crystal  case  method  remark  closest Si(ads)–Ru(surf) contact [Å]  closest H(ads)–Ru(surf) contact [Å]  maximum Si-H bond length within the adsorbate [Å]
SiH4 adsorbed on Ru/Si-terminated CsCl-type RuSi(110) precovered with 6.2 CO per nm²  lateral cell area: 0.97 nm²  rev-vdW-DF2  it may split as it lands  2.50  1.71  1.72